the gas-phase ion-pair formation e⁻ + TiCl3(NSi2H6) → TiCl2(NSi2H6)⁺ (rearranged) + Cl⁻ + e⁻ was studied in ωB97M-V//ωB97X-D3(BJ) (remark: not checked against measurements), where its thermodynamic threshold (T = 0 K) equals 7.77 eV.
Within LAK on r2SCAN geometries, an O atom (bonded to 1 In, 1 Ga and 2 Zn; 3.32 Å from the defect) at an O vacancy (charge 0; the missing O was bonded to 1 In and 3 Zn; nearest metals Zn at 1.7 Å, Zn at 1.9 Å, In at 2.0 Å, Zn at 2.5 Å and Ga at 3.5 Å) in amorphous InGaZnO4 (remark: such values missed their lab check; a learned potential made the glass; it may ionize in a larger cell) is found to have an electric quadrupole coupling constant C_Q of the O-17 nucleus of -2.18 MHz.
Within r2SCAN on r2SCAN+rVV10 geometries, an N atom (in C2H6N; bonded to 2 C, and to 2 Mo of the surface) of the adsorbed product of the step SiMe3(NMe2) → SiMe3* + NMe2* on bare Mo(110) surface (adsorbed at a surface density of 0.89 × 10¹⁴ per cm²) (remark: the product may have lower forms) is found to have a ground-state QTAIM charge of N of -1.23 e, a net Bader charge of the core-ionized nitrogen atom, core-hole charge included of -1.20 e and a screening electrons gained by the adsorbate with the core hole (Bader count, which overstates charge transfer) of 0.58.
Within a collision-limit estimate on ωB97M(2)//PBE0-D3(BJ), the gas-phase reaction GaF2(OH) → GaF2 + OH (remark: not checked against measurements) is found to have a log10 of an upper bound on the high-pressure rate constant in s⁻¹ at 200 °C of -28.2, a log10 of an upper bound on the high-pressure rate constant in s⁻¹ at 300 °C of -20.2 and a log10 of an upper bound on the high-pressure rate constant in s⁻¹ at 400 °C of -14.6.
Within PBEsol on HSE06 geometries, a vacancy of N next to interstitial H in wurtzite AlN [P63mc] (charge -1, spin 1/2, about C1 symmetry) is found to have a total aluminum spin population of 0.68 electrons, a total hydrogen spin population of 0.03 electrons and a total nitrogen spin population of 0.29 electrons.
Within transition-state theory on CCSD(T)//PBE0-D3(BJ) with Lindemann falloff, the gas-phase reaction Al(N(CH3)2)2(EtCp) → Al(cyclo[C(CHCH3)CHCHCHCH])(N(CH3)2) + HN(CH3)2 (remark: the same calculation in ωB97M-V missed its lab check on main-group rates; the saddle lies below the separated products) is found to have a common logarithm of an upper bound to k in s⁻¹ at 300 °C, N2 bath gas at 100 Pa of -1.5.
Within ωB97X-D3(BJ), gaseous CH2=CMeCOOMe⁺ (doublet, cation of: methyl methacrylate) is found to have a Hirshfeld partial charge on the CH2 unit of 0.34 e, a lowest Hirshfeld group spin population ρs(CH3) of 0.00, a maximum Hirshfeld α − β electron population of any one CH3 group of 0.06, a lowest integrated spin density on a single O atom (Hirshfeld partitioning) of 0.00, a maximum Hirshfeld atomic spin population for O of 0.32 and a lowest Hirshfeld spin population on one C atom that bears no H of 0.02.
The reaction O(surface) + 2 HCl(g) → 2 Cl(surface) + H2O(g) on initially bare wurtzite ZnO(10-10) after substituting 2 Cl for each of 3.0 O per nm² (surface unit cell of 1.34 nm²) was studied in HSE06//r2SCAN+rVV10 (remark: not checked against measurements; a rebuilt layer, which a real surface needn't reach), where its avg. reaction energy, zero to current coverage equals -2.37 eV and its mean ΔE_rxn from 1.5 nm⁻² up to this coverage equals -2.49 eV.
A Si atom (in Cl3Si; bonded to 3 Cl, and to O of the surface) of reacted SiCl4 (split into Cl3Si (on O) and Cl (on Si)) on amorphous SiO2 with a surface Si-CH3 density of 4.1 nm⁻² (adsorbed at a surface density of 0.69 × 10¹⁴ per cm²) was studied in r2SCAN ΔSCF on r2SCAN+rVV10 geometries (remark: not checked against measurements; one small patch, and a learned potential made the glass; other products may be lower), where its Si 2p3/2 BE shift from Si with 4 bonded Cl neighbors in SiCl4 vapor equals -1.54 eV, its Si 2p3/2 CLS in the initial-state approximation, relative to Si bonded to 4 Cl in an isolated SiCl4 molecule equals -0.85 eV and its final-state term of ΔBE(Si 2p3/2) vs. gas-phase SiCl4 (reference Si bonded to 4 Cl) equals -0.69 eV.
the gas-phase reaction BiH2(SH) → BiH + H2S was studied in ωB97M(2)//PBE0-D3(BJ) (remark: not checked against measurements; spin-orbit coupling is treated only roughly), where its heat of reaction at 298 K (ΔH, negative if exothermic) equals 49.0 kJ/mol.
the bond-cleaving attack of water, assisted by ethylenediamine (en), on the Si–N bond of the Si3N4 cluster model Si(OH)3-N(SiH3)2 in the aqueous phase (microsolvated by 3 extra waters, 1 mol/L etchant, associative route) was studied in LC-ωPBE-D3(BJ)/SMD//B3LYP-D4 (remark: this method missed its lab check; ωB97M-V's Si-N barriers are far below those from measured etch rates), where its ΔG‡ at 25 °C (maximum rise in G from the reactants or any prior minimum) equals 59.5 kJ/mol and its per-bond log10 TST rate (rate in s⁻¹) for 1 M etchant at T = 25 °C equals 2.4.
Within transition-state theory on rev-vdW-DF2//r2SCAN+rVV10, (ethylcyclopentadienyl)(pyrrolyl)ruthenium adsorbed on clean C54-TiSi2(001) (1.57 nm² surface unit cell) (remark: not checked against measurements; the adsorbed molecule has a nearly broken bond; the slab has a lower form) is found to have an Arrhenius E_des for intact molecular desorption at 250 °C of 4.11 eV, a log10 of the rate constant for non-dissociative desorption in s⁻¹ at 150 °C of -30.4, a log10 of the rate constant for non-dissociative desorption in s⁻¹ at 250 °C of -21.0, a log10 of the rate constant for non-dissociative desorption in s⁻¹ at 350 °C of -14.7 and a log10 of the rate constant for non-dissociative desorption in s⁻¹ at 450 °C of -10.1.
the reaction Al(C2H5)F2* → Al(C2H5)F* + F* on Al-terminated Al3Ti(110) was studied in rev-vdW-DF2 (remark: this method puts whole depositions too far uphill), where its energy change of the surface reaction, each species adsorbed on its own equals 0.46 eV.
the reaction cyclo[C(CH2CH)CH(O)CHCHCHCH]* + O* → cyclo[C(CHCH)CH(O)CHCHCHCH]* + OH* on Ru(10-11) was studied in harmonic transition-state theory on r2SCAN+rVV10//rev-vdW-DF2 (remark: the same calculation in rev-vdW-DF2 missed its lab check on barriers), where its log10 k_fwd (s⁻¹ per site, unit coverages) at 200 °C equals -0.1, its log10 k_fwd (s⁻¹ per site, unit coverages) at 300 °C equals 2.2, its log10 k_fwd (s⁻¹ per site, unit coverages) at 400 °C equals 3.9 and its 300 °C reverse rate constant per site at unit coverages, log10(k/s⁻¹) equals 0.7.
Within transition-state theory on r2SCAN+rVV10 (no better than guessing on published processes), the initial uptake of RuO4 after the inhibitor benzenethiol (100 Pa; a layer with a one-molecule gap in each cell wherever it stays) on TiN(100) (bare) vs. a-Si3N4 (NH2: 4.3 nm⁻², NH: 4.3 nm⁻²) (P_prec = 10 Pa) (remark: this method missed its lab check on sticking probabilities; first steps on ideal surfaces, not a film's selectivity; one patch of a glass that a learned potential made; the limits are for a further step that takes 1 s or no time; the slab has a lower form; this approach missed its lab check on selectivity; uptake on TiN(100) is rough) is found to have a lower limit of log10(uptake rate on TiN(100) / uptake rate on Si3N4) at 150 °C of 7.5, a lower limit of log10(uptake rate on TiN(100) / uptake rate on Si3N4) at 250 °C of 6.9, a lower limit of log10(uptake rate on TiN(100) / uptake rate on Si3N4) at 350 °C of 6.4, an upper-bound log10 uptake-rate ratio TiN(100)/Si3N4 at 150 °C of 10.4, an upper-bound log10 uptake-rate ratio TiN(100)/Si3N4 at 250 °C of 9.2 and an upper-bound log10 uptake-rate ratio TiN(100)/Si3N4 at 350 °C of 8.4.
layer-ordered wurtzite GaN with Sc on 50% of cation sites, all in every second (0001) cation layer (Ga24Sc24N48 supercell, zero stress, monodomain) was studied in HSE06 (remark: not checked against measurements), where its piezoelectric modulus e33 equals 1.55 C/m2, its piezoelectric modulus e31 equals -0.38 C/m2, its piezoelectric modulus e15 equals -0.28 C/m2 and its e31,eff of a substrate-clamped thin film equals -1.26 C/m2.